* Nd2Ni11BeGe8 in Amm2, no spin: r2SCAN ρ 8.35 g cm⁻³, total density of states (TDOS) at EF 0.659 per eV per atom